## monoclinic HfO2 with a fluorinated (001) face carrying bridging fluorine at an areal density of 7.6 nm⁻², surface Hf atom (bonded to 4 O and 2 F, and to Cl of the adsorbate; 1.1 Å below the adsorbate-free surface's top heavy atom) beside intact adsorbed HfCl4, adsorbate coverage of 0.95 per nm²
HSE06 ΔSCF on r2SCAN+rVV10 geometries results
remark: its lab check passed, but had no case like this; one of several forms of this termination; the surface is metastable, as it has a lower form; less sure for a transition metal in a compound
Hf 4f7/2 core-level shift with respect to the substrate line: 0.48 eV